Task: estimate the DFT-PBEsol result for Sn3ZnPt4Ce2 [P-4m2] (biaxially strained by -2.25% in the (110) plane).
Answer: out-of-plane strain normal to (110) 4.700 %

Q: What does DFT-HSE06 give for chalcopyrite copper gallium diselenide (biaxially strained by +0.8% in the (110) plane)?
A: The out-of-plane strain normal to (110) is -0.470 %.

Q: What does DFT-r2SCAN give for tetragonal tungsten monoboride (biaxially strained by -0.5% in the (110) plane)?
A: The out-of-plane strain normal to (110) is 0.292 %.

Q: What does DFT-r2SCAN give for AgInGa5 [P4/mmm] (-2.4% biaxial strain in the (110) plane)?
A: The out-of-plane strain normal to (110) is 4.213 %.

Task: estimate the DFT-HSE06 result for RuIn3 [P42/mnm] (+1.5% biaxial strain in the (110) plane).
Answer: out-of-plane strain normal to (110) -0.933 %

Task: estimate the DFT-r2SCAN result for pentaniobium trisilicide (Nb5Si3) [I4/mcm] (biaxially strained by -1.2% in the (110) plane).
Answer: out-of-plane strain normal to (110) 0.795 %

Task: estimate the DFT-r2SCAN result for Pb5S2SeTe2 [I4mm] (biaxially strained by +1.6% in the (110) plane).
Answer: out-of-plane strain normal to (110) -0.396 %

Q: What does DFT-r2SCAN give for Al2Mo2Ti [P4/mbm] (biaxially strained by -2.4% in the (110) plane)?
A: The out-of-plane strain normal to (110) is 1.495 %.

Q: What does DFT-HSE06 give for Pb4CdSe5 [I4/mmm] (biaxially strained by -1% in the (110) plane)?
A: The out-of-plane strain normal to (110) is 0.211 %.

Q: What does DFT-r2SCAN give for Fe4PdCo2 [I4mm] (biaxially strained by -0.8% in the (110) plane)?
A: The out-of-plane strain normal to (110) is 0.668 %.

Task: estimate the DFT-r2SCAN result for ThSi2-type yttrium disilicide (biaxially strained by -0.5% in the (110) plane).
Answer: out-of-plane strain normal to (110) 0.371 %

Q: What does DFT-r2SCAN give for Nb2TaSi2 [P4/mbm] (biaxially strained by -0.8% in the (110) plane)?
A: The out-of-plane strain normal to (110) is 0.547 %.

Q: What does DFT-r2SCAN give for ordered Ta3W0.5Mo0.5 [I4/mmm] (biaxially strained by -0.5% in the (110) plane)?
A: The out-of-plane strain normal to (110) is 0.514 %.

Task: estimate the DFT-r2SCAN result for CoTa2 [I4/mcm] (biaxially strained by -2% in the (110) plane).
Answer: out-of-plane strain normal to (110) 2.276 %

Task: estimate the DFT-r2SCAN result for Ti2VPtN [P4/mmm] (-0.5% biaxial strain in the (110) plane).
Answer: out-of-plane strain normal to (110) 0.378 %

Q: What does DFT-PBEsol give for Cd5FeY [P4/mmm] (biaxially strained by +0.8% in the (110) plane) (remark: not the ground state)?
A: The out-of-plane strain normal to (110) is -0.820 %.

Q: What does DFT-PBEsol give for Ni3Pt4Pd [I4/mmm] (biaxially strained by +1.5% in the (110) plane)?
A: The out-of-plane strain normal to (110) is -1.212 %.

Task: estimate the DFT-HSE06 result for NaClF [I4/mmm] (biaxially strained by +0.8% in the (110) plane).
Answer: out-of-plane strain normal to (110) -0.608 %

Task: estimate the DFT-r2SCAN result for Al5FeHf [P4/mmm] (biaxially strained by -3.6% in the (110) plane).
Answer: out-of-plane strain normal to (110) 2.939 %

Task: estimate the DFT-r2SCAN result for zirconium monosulfide (ZrS) [P4/nmm] (biaxially strained by -3% in the (110) plane).
Answer: out-of-plane strain normal to (110) 1.018 %

Q: What does DFT-PBEsol give for MgZn2O3 [I-4m2] (+1% biaxial strain in the (110) plane)?
A: The out-of-plane strain normal to (110) is -1.528 %.

Task: estimate the DFT-r2SCAN result for GaAl2P2As [I4mm] (biaxially strained by +0.5% in the (110) plane).
Answer: out-of-plane strain normal to (110) -0.318 %

Q: What does DFT-r2SCAN give for Ta3B2 [P4/mbm] (biaxially strained by -4.5% in the (110) plane)?
A: The out-of-plane strain normal to (110) is 3.189 %.

Q: What does DFT-r2SCAN give for Ni6CoSb [P4/mmm] (biaxially strained by +0.5% in the (110) plane)?
A: The out-of-plane strain normal to (110) is -0.397 %.